First-principles data

crystal & symmetry & functional & ΔE relative to P63mc [meV atom⁻¹] \\
\hline
3C-carborundum & F4̄3m, no. 216 & DFT-PBE & 0.51 \\